Computed values

Mg$_{14}$MnGa [P$\bar{6}$m2], neutral missing Mg atom (next to 10 Mg and 2 Mn), 48-atom host supercell
functional: DFT (r2SCAN)
remark: doubtful
net spin moment of the cell: 12.59 μB

NiAs-type baria, Br at the O position, x_Br = 6.25%
functional: SOGGA11
remark: doubtful
net spin moment of the cell: 0.259 μB
largest spin moment on one atom: 0.005 μB

ZrNCl, C substituting for N in a sheet, 1 in 8
functional: DFT-PBEsol
remark: doubtful
net spin moment of the cell: 0.110 μB
largest spin moment on one atom: 0.037 μB

rock-salt SrO [Fm-3m], V substituting for Sr, 1 in 16
functional: PBEsol+SOC
net spin moment of the cell: 3 μB
largest spin moment on one atom: 2.458 μB
largest orbital moment on one atom, in size: 0.043 μB

Rb$_{2}$Cd$_{2}$OSe$_{2}$ [C2/m], Sb at the Se position, substituted fraction x = 1/8
functional: r2SCAN+D3(BJ)-ATM
remark: doubtful
net spin moment of the cell: 0.333 μB
largest spin moment on one atom: 0.103 μB

VCoSi [P$\bar{6}$2m], neutral missing Si atom (next to 3 Co and 6 V), 27-atom host supercell
functional: DFT-PBEsol
remark: doubtful
net spin moment of the cell: 5.594 μB

Cs4SSe [R-3m], P substituting for S, 1 in 4
functional: TASK
net spin moment of the cell: 1 μB
largest spin moment on one atom: 0.354 μB

Mg$_{3}$In$_{2}$SnO$_{8}$ [Cm], neutral Mg-on-In antisite (site 1 of 2), 28-atom host supercell
functional: optB86b-vdW
net spin moment of the cell: 0.999 μB
largest spin moment on one atom: 0.147 μB

Zn2In2S5 [R3m], Ga substituting for Zn (site 1 of 2), 1 in 8
functional: HSE06+D3(BJ)
remark: doubtful
net spin moment of the cell: 0.000 μB
largest spin moment on one atom: 0.000 μB

Ba$_{7}$Sr$_{4}$Ca [P$\bar{3}$m1], Y at the Sr position (site 1 of 2), substituted fraction x = 1/16
functional: DFT (r2SCAN)
remark: doubtful: the moment doesn't fit the electron count, so bands are partly filled on this k-mesh
net spin moment of the cell: 5.501 μB
largest spin moment on one atom: 0.797 μB

dimagnesium silicate [P$\bar{3}$m1], Co at the Mg position (site 2 of 2), substituted fraction x = 1/12
functional: PBEsol+SOC
net spin moment of the cell: 2.998 μB
largest spin moment on one atom: 2.544 μB
largest orbital moment on one atom, in size: 0.211 μB

IrIn8O8 [I4/mmm], neutral O vacancy, 34-atom cell
functional: hybrid DFT (HSE06)
net spin moment of the cell: 0.000 μB
largest spin moment on one atom: 0.000 μB